First-principles data

## CsFeO2 (I-42d)
r2SCAN+U results
energy by which FM order is favored over the best competing order: -344 meV per magnetic atom

## Mg$_2$PN$_3$ (Cmc2$_1$, orthorhombic), temperature: 300, grain: 20
HSE06 hybrid DFT results
largest principal value of the lattice thermal conductivity tensor at 300 K (HSE06, phonon BTE): 33.24 W/(m·K)
average isotopically pure lattice thermal conductivity at 300 K (BTE, HSE06): 29.44 W/(m·K)
4-phonon scattering normalised by total scattering for heat-transporting modes at 300 K (phonon Boltzmann equation, HSE06 hybrid DFT): 5.4 %
phonon mean free path at which the normalized cumulative κ$_L$ reaches 0.5 (BTE with HSE06, T = 300 K): 106.2 nm
κ$_L$ along a at 300 K (HSE06, BTE): 23.40 W/(m·K)
κ$_{lat}$ along the b axis at 300 K from the phonon Boltzmann equation in HSE06: 29.44 W/(m·K)

## Na$_3$IrB (P4/nmm, tetragonal)
r2SCAN, from the optical spectrum results
plasma frequency of the conduction electrons: 4.29 eV

## GaO (Aea2, orthorhombic), temperature: 300
r2SCAN meta-GGA results
lattice thermal conductivity along [001] at 300 K obtained by solving the BTE with r2SCAN force constants: 26.04 W/(m·K)